Calculated properties

Pd_4 on α-cristobalite SiO2(101) with 4.9 F/nm², most stable cluster geometry obtained, surface reaction not included; GGA-PBEsol (remark: the same calculation in r2SCAN+rVV10 missed its lab check; an atom lies within the surface); binding energy per atom against isolated adatoms (positive if bound): 1.15 eV; energy to detach one atom as an isolated adatom: 2.36 eV
amorphous Ga-Zn mixed oxide with a molar Ga-to-Zn ratio of 1:2, Zn atom (bonded to 4 O; 3.01 Å from the defect) at an O vacancy holding one H (charge -1; as H on metal; the missing O was bonded to 1 Ga and 3 Zn; nearest metals Zn at 1.7 Å, Ga at 1.9 Å, Zn at 1.9 Å, Zn at 2.0 Å and Zn at 3.5 Å); r²SCAN (remark: not checked against measurements; a learned potential made the glass; it may ionize in a larger cell; metals trap two of the electrons, and in HSE06 such forms are almost never as stable as charge +1; without the cell's charged background, about 0.2 eV higher per unit of positive charge; with the core hole its sign may differ); initial-state Zn 1s binding-energy shift (relative to its element's mean in the defect-free film): -0.41 eV; initial-state Zn 1s binding-energy shift (relative to the same atom without the defect): 0.01 eV
GaN in the flat-layer P6_3/mmc-type hexagonal structure (planarity imposed), with Ca on 16.7% and Si on 16.7% of cation sites, epitaxial constraint: wurtzite-phase (0001), biaxial strain 0%, single quasirandom configuration, Ga32Ca8Si8N48; r2SCAN+rVV10; effective coordination number of N: 3.0; mean bond length of N: 1.857 Å
beta-Ga2O3, substitutional Si impurity at the Ga site next to a substitutional Be impurity at the Ga site, charge 0, at a 4-fold site of Ga, C1 symmetry, local vibrational mode: the highest of 4, mainly a stretch of O-Si; PBEsol at r2SCAN's lattice (remark: its lab check passed, but had no case like this); harmonic wavenumber: 882 cm-1
amorphous In-Ga-Zn oxide (In:Ga:Zn = 1:3:6), O atom (of a hydroxyl; neighbours Ga at 1.93 Å (which has 4 O), Zn at 2.09 Å (4 O); H at 0.971 Å; 0.97 Å from the defect) at interstitial H (charge +1; as a hydroxyl; nearest metals Ga at 2.5 Å, Zn at 2.6 Å, In at 3.0 Å, Zn at 3.0 Å and Zn at 3.1 Å); r²SCAN (remark: not checked against measurements; a learned potential made the glass; without the cell's charged background, about 0.2 eV higher per unit of positive charge; with the core hole its sign may differ); initial-state O 1s binding-energy shift (relative to its element's mean in the defect-free film): 1.41 eV; initial-state O 1s binding-energy shift (relative to the same atom without the defect): 1.72 eV
ZrO2:(Mg,Mo) in the polar Pca2₁ phase, on 6.25% and 6.25% of cation sites respectively, fully relaxed, one Zr28Mg2Mo2O64 SQS, uniform switching through the tetragonal P4_2/nmc structure; r2SCAN+rVV10; volume per cation site (at the transition state): 33.86 Å³; calculated band gap (at the transition state): 2.44 eV
reaction of [Hf(OH)2(H2O)6]²⁺ with C7H6O3 in water to give [Hf(C7H4O3)(H2O)6]²⁺ and 2 H2O, ligand, in any protonation state: salicylate; PBE0-D3(BJ)/SMD//B3LYP-D4 with 12 explicit outer waters (remark: not checked against measurements, and ωB97M-V/SMD's mean absolute error on binding constants is 2.5 log units); log10 of the equilibrium constant at 25 °C: 9.8
Al(iPr-amd)I adsorbed on Al/Cu-terminated θ-CuAl2(101), iPr-amd: N,N'-diisopropylacetamidinate; rev-vdW-DF2; net Bader charge on the adsorbate: 0.27 e; work function change on adsorption (one adsorbate per 1.88 nm²): -0.72 eV; highest harmonic wavenumber of the adsorbate: 3060 cm-1
gas-phase proton-transfer ligand exchange between VOCl3 and HN(CH3)2 forming VO(N(CH3)2)Cl2 + HCl; ωB97X-D3(BJ); reaction entropy at 298 K and 1 bar: -17.7 J/(mol K); zero-point contribution to the reaction enthalpy: -12.0 kJ/mol
amorphous In-Ga oxide (In:Ga = 1:2), In atom (bonded to 6 O at 2.05 to 2.40 Å), defect-free, quenched sample 8; HSE06 on r2SCAN geometries (remark: such values missed their lab check, which had only other elements; a learned potential made the glass); quadrupole coupling C_Q of ¹¹⁵In: -311 MHz
A-La2O3, substitutional Zr impurity at the La site next to a substitutional N impurity at the O site, charge +1, spin 1/2, on the O site with 6 La at a mean 2.73 Å, about C1 symmetry, nucleus: Zr with 5 O at 2.05 to 2.22 Å and 1 N at 2.34 Å, part of the defect, 2.34 Å from the atom with the most spin; r2SCAN on HSE06 geometries (remark: this charge is never the stable one; the isotropic part lacks core polarization; in a test radical the isotropic part was over 25% off the all-electron value); axial ⁹¹Zr hyperfine coupling b (A∥ = a + 2b): -0.43 MHz
aqueous cleavage of the Si-O bond of Si-OH at a corner of the cube Si8O12, whose other corners bear H (a cluster model of SiO2) by HF2⁻, 3 additional explicit H₂O, etchant at 1 mol L⁻¹, associative reaction path; ωB97M-V/SMD//B3LYP-D4 (remark: this method missed its lab check); Gibbs energy of the reactant complex relative to the separated reactants (25 °C): 25.3 kJ/mol; Gibbs energy of the first transition state relative to the separated reactants (Si-F forms, 25 °C): 52.3 kJ/mol; Gibbs energy of the first intermediate relative to the separated reactants (adduct, 25 °C): 34.9 kJ/mol; Gibbs energy of the second transition state relative to the separated reactants (2 H transfers, 25 °C): 57.6 kJ/mol; Gibbs energy of the second intermediate relative to the separated reactants (adduct, 25 °C): 44.0 kJ/mol; Gibbs energy of the third transition state relative to the separated reactants (Si-O breaks, 25 °C): 53.2 kJ/mol
the reaction Ta(CO)3* → Ta(CO)2* + CO* on N-terminated ε-TaN(10-11); r2SCAN+rVV10//rev-vdW-DF2 (remark: this method puts whole depositions too far uphill); reaction energy (each species adsorbed separately): -0.18 eV
wurtzite GaN, vacant Ga site next to a substitutional Sn impurity at the Ga site, charge 0, spin 1, about Cs symmetry, nucleus: N with 3 Ga at 1.87 to 1.88 Å, 3.51 Å from the atom with the most spin; HSE; net p spin on the atom (in its PAW sphere): 0.036 electrons
H atom transfer from adsorbed CH3CH to the Al-terminated Ni2Al3(10-11) surface, leaving CH2CH*; harmonic transition-state theory on RPBE//rev-vdW-DF2; log10 of the forward rate constant in s⁻¹ (200 °C): 1.6; log10 of the forward rate constant in s⁻¹ (300 °C): 3.6; log10 of the forward rate constant in s⁻¹ (400 °C): 5.0; log10 of the backward rate constant in s⁻¹ (300 °C, per site at unit coverages): 6.3
diamond-cubic Ge (Fd-3m), Ag at a substitutional site, at the measured lattice, charge -2, spin 1/2, about Cs symmetry, nucleus: Ag with 4 Ge at 2.43 to 2.48 Å, part of the defect, 2.48 Å from the atom with the most spin; PBEsol on HSE06 geometries (remark: transition-metal guests' couplings missed their lab check; probably depends on the cell's size; sensitive to the k-mesh; rough, as it's sensitive to the k-mesh; the orbital term is left out, and may be large); isotropic ¹⁰⁷Ag hyperfine coupling a: 1.57 MHz; axial ¹⁰⁷Ag hyperfine coupling b (A∥ = a + 2b): -9.94 MHz
alpha-quartz GeO2 (P3121), Hf on Ge's site next to interstitial H, charge 0, spin 1/2, about C1 symmetry, nucleus: O with 2 Ge at 1.73 to 1.78 Å, 1.78 Å from the atom with the most spin; HSE (remark: this charge is never the stable one); principal ¹⁷O hyperfine value (smallest in size): -34.6 MHz; principal ¹⁷O hyperfine value (middle in size): -34.9 MHz; principal ¹⁷O hyperfine value (largest in size): -46.8 MHz; core-polarization part of the isotropic ¹⁷O hyperfine coupling: 1.99 MHz
polar o-phase (Pca21) Hf0.5Zr0.5O2 (111) layer between two grounded Pt (111) contacts, 6 cation planes thick, ordered alloy, fcc Pt strained to fit the film, abrupt single-domain model, polarization counted from cubic fluorite, with 1/2 O removed and 1/2 N added for each outermost cation at its top interface; r2SCAN+rVV10 (remark: not checked against measurements; an electrode reconstructed; an energy is sensitive to the k-mesh); energy difference between the polarities (polarized up minus down): 0.08 J/m²
surface reaction AlH(CH3)F_ads → AlHF_ads + CH3_ads at the Al/Ru-terminated (110) surface of RuAl; rev-vdW-DF2 (remark: this method missed its lab check; only an estimate, as no saddle converged); activation barrier from the adsorbed reactant: 0.13 eV; energy of the transition state relative to the gas-phase reactant: -2.65 eV
monoclinic HfO2, substitutional Zr impurity at the Hf site next to a substitutional Nb impurity at the Hf site, charge +1, atom: Nb with 7 O at 1.92 to 2.25 Å, part of the defect; HSE06 ΔSCF on r2SCAN geometries (remark: such values missed their lab check, which had only other elements); core-level Nb 3d binding-energy shift (relative to Nb on Hf's site at charge +1): -0.01 eV
Rh (Fm-3m), cleavage fracture on a (111) plane decorated with Nb_Rh substitutional defects, Γ_Nb = 4.0 nm⁻² (1 per 4 primitive 2D cells), cell charge q = 0, cleaved between atomic planes spaced by 2.19 Å; r²SCAN (remark: r2SCAN probably overstates the clean faces' magnetism); largest atomic magnetic moment (at a rigid opening of 1.4 Å): 0.43 μB; largest atomic magnetic moment (at a rigid opening of 2.2 Å): 0.52 μB; largest atomic magnetic moment (rigidly separated, far apart): 0.49 μB
AlAs (F-43m), S on As's site at the As core of the 90° Shockley partial, Burgers vector 1/6⟨112⟩, line along ⟨110⟩, glide plane (111), core structure: glide set, with the double-period reconstruction, one defect per 16.1 Å of line; r²SCAN (remark: this method missed its lab check in Si; includes the potential of a charged line, which depends on the cell); binding energy to the dislocation (positive if they attract, Fermi level at mid-gap, charge -1 at the core and +1 in the bulk): 1.09 eV; binding energy to the dislocation (positive if they attract, charge +1): 0.06 eV
gaseous BH2(tBu), name: (tert-butyl)borane; binary-encounter-Bethe (BEB) theory on G0W0 levels//ωB97X-D3(BJ) (remark: this method missed its lab check); peak total electron-impact ionization cross section: 14.5 Å²
hydrolysis of the Ti–O bond in the TiO2 cluster model Ti(OH)3-OTi(OH)3 by H2O in aqueous solution, extra explicit H2O: 4, medium: pure water, reaction: hydrolysis; PBE0-D3(BJ)/SMD//B3LYP-D4 (remark: this method missed its lab check; includes the metal's uptake of water; the metal may hold too few waters; forms with a further bridge, which can be much lower, were left out); Gibbs energy of the reactant complex relative to the separated reactants (25 °C): 16.4 kJ/mol; Gibbs energy of the transition state relative to the separated reactants (Ti-O breaks, 25 °C): 56.7 kJ/mol; Gibbs energy of the product complex relative to the separated reactants (25 °C): 46.3 kJ/mol
intermediate of the gas-phase ligand exchange Ti(CH3CH(CH3)O)4 + BH3 → TiH(CH3CH(CH3)O)3 + BH2OCH(CH3)2, in the singlet state, with the new bonds and those yet to be cleaved; r2SCAN-D4//ωB97X-D3(BJ) (remark: not checked against measurements); enthalpy at 298 K relative to the separated reactants: -125.0 kJ/mol
the reaction SiCl4* → SiCl3* + Cl* on Si-terminated C54-TiSi2(111) precovered with 10.3 Cl per nm², 1.36 nm² cell; harmonic transition-state theory on rev-vdW-DF2 (remark: this method missed its lab check on clean surfaces' barriers; the layer has a lower arrangement that the search missed; the barrier may be too high, as the path starts above the reactants' lowest state; the surface itself rearranges; counts from the reactant's rearranged layer; the top may be too high, as its layer is in a higher form than the reactant's; may include a further rebuilding of the surface; the barrier may be too low, as DFT didn't follow the whole path; may be too fast, as any rise to the separated fragments isn't counted); log10 of the reaction probability per collision from the gas (300 °C, if the layer doesn't block it): -18.0
cubic Y2O3 (Ia-3), H in an interstitial position next to a substitutional F impurity at the O site, charge state -1, total spin 1/2, approximate point group C1; r2SCAN on HSE06 geometries; net spin on all the F atoms: 0.00 electrons; net spin on all the H atoms: 0.00 electrons; net spin on all the O atoms: 0.37 electrons; net spin on all the Y atoms: 0.62 electrons
reaction RuCp2* → Ru(cyclo[CCHCHCHCH])(Cp)* + H* on Ru(10-15) precovered with 8.9 NH per nm², supercell area of 1.69 nm²; optB88-vdW//rev-vdW-DF2 (remark: the same calculation in rev-vdW-DF2 missed its lab check on clean surfaces' barriers; the clean surface was searched harder than the layer; it binds differently on the clean surface); energy of the transition state less that on the clean surface, both relative to the gas: 2.88 eV
diamond (C), S at a substitutional site, net spin moment: 0 μB for charge +2, 1 μB for charge +1; r²SCAN (remark: such values missed their lab check); emission width at 0 K (electron capture at charge +2): 0.33 eV; emission width at 0 K (hole capture at charge +1): 0.45 eV
adsorbed O atom on IrSi(011) with Si termination, axes b < a < c, the most weakly bound atom of an adsorbed layer of 10.2 O atoms/nm² (8 per cell), with the others left on the surface, most stable site; rev-vdW-DF2 (remark: the layer reconstructs the surface, and other reconstructions may be lower); height of O above the clean surface's top atoms: 1.05 Å; distance from O to the nearest Si: 1.69 Å; distance from O to the nearest other O of the layer: 2.60 Å; Bader charge of O: -1.53 e
HCOO adsorbed on the Mo(321) surface precovered with 3.0 × 10^14 (CH3)3CN/cm², supercell area of 1.67 nm²; rev-vdW-DF2 (remark: this method missed its lab check on clean surfaces; the layer rearranges into a higher form than its reference, and a lower one may exist; the layer has a lower arrangement that the search missed; the search may have missed a lower arrangement of the layer); formation energy (against H2O(g), CH4(g) and H2(g)): -0.28 eV
SiH2Cl2(ads) → SiH2Cl(ads) + Cl(ads) on TaSi2(10-12) (Si termination, Br precoverage 7.9 nm⁻²), supercell area of 1.53 nm²; optB88-vdW//rev-vdW-DF2 (remark: the same calculation in rev-vdW-DF2 missed its lab check on clean surfaces' barriers; the layer has a lower arrangement that the search missed; the surface itself rearranges; the layer rearranges into a higher form than its reference, and a lower one may exist; may include a further rebuilding of the surface; only an estimate, as no saddle converged); energy of the transition state relative to the gas-phase reactant: 2.18 eV